Computed values

* La8SiSb5 [I-4, No. 82], neutral lanthanum vacancy (VLa) (3-fold site), 28-atom cell, from the pure elements: TM (remark: doubtful: it includes the strain energy of another functional's geometry) formation enthalpy 2.55 eV
* BaHfAs2 [P63/mmc, No. 194], neutral barium vacancy (VBa), 32-atom cell, from the pure elements: r2SCAN+D3(BJ)+SOC (remark: doubtful: it includes the strain energy of another functional's geometry) formation enthalpy 4.02 eV
* CaSc2In9 [P4/mmm, No. 123], neutral interstitial hydrogen (H(i)), 24-atom cell, from the pure elements: DFT (LDA) (remark: doubtful: it includes the strain energy of another functional's geometry) formation enthalpy 0.14 eV
* Ca2LaCu4Si4 [Immm, No. 71], neutral copper vacancy (VCu) (4-fold site), 33-atom cell, from the pure elements: DFT (r2SCAN) formation enthalpy 1.22 eV
* TiNbW2N4 [Pmm2], neutral W vacancy (site 2 of 2), 32-atom cell, from the pure elements: PET-OMAD-S (machine-learned potential) formation enthalpy -1.60 eV
* YSc4GaN6 [P2/m], neutral N vacancy (site 4 of 4), 24-atom cell, from the pure elements: DFT (r2SCAN) formation enthalpy 4.37 eV
* In3Ga2As4Sb [Cm, No. 8], neutral gallium-on-indium antisite defect (GaIn) (site 2 of 3), 30-atom cell, from the pure elements: DFT (LDA) (remark: doubtful: it includes the strain energy of another functional's geometry) formation enthalpy -0.01 eV
* Nb2Pd9Sb [P4/mmm], neutral Sb-on-Pd antisite (site 1 of 4), 24-atom cell, from the pure elements: DFT (r2SCAN) formation enthalpy 2.07 eV
* SrZn2AlSi [I4mm, No. 107], neutral aluminum vacancy (VAl), 25-atom cell, from the pure elements: r2SCAN+SOC (remark: doubtful) formation enthalpy 1.39 eV
* ScPdAg [Cmcm, No. 63], neutral scandium vacancy (VSc), 36-atom cell, from the pure elements: MS-B86bl (remark: doubtful: it includes the strain energy of another functional's geometry) formation enthalpy 2.86 eV
* Ti3Nb2Al2C3 [R-3m, No. 166], neutral carbon interstitial (C(i)), 40-atom cell, from the pure elements: rMS-RPBEl (remark: doubtful: it includes the strain energy of another functional's geometry) formation enthalpy 1.44 eV
* Hf2TaSe4Te2 [P3m1, No. 156], neutral selenium vacancy (VSe) (site 3 of 4), 36-atom cell, from the pure elements: HSE06+D3(BJ) (remark: doubtful: it includes the strain energy of another functional's geometry) formation enthalpy 4.44 eV
* Ti4Rh3 [R-3, No. 148], neutral titanium vacancy (VTi) (next to 8 Ti), 28-atom cell, Rh-rich: TM (remark: doubtful: it includes the strain energy of another functional's geometry) formation enthalpy 0.19 eV
* FeCo2Al4 [I4/mmm, No. 139], neutral interstitial xenon (Xe(i)), 28-atom cell, from the pure elements: DFT (r2SCAN) (remark: doubtful: it includes the strain energy of another functional's geometry) formation enthalpy 8.10 eV
* Hf3Zr3TaN8 [R-3m], neutral Zr vacancy, 30-atom cell, from the pure elements: MACE-MPA-0 (machine-learned potential) formation enthalpy 2.56 eV
* YbCuPbSe3 [Cmcm, No. 63], neutral interstitial hydrogen (H(i)), 36-atom cell, from the pure elements: DFT (PBEsol) formation enthalpy 0.33 eV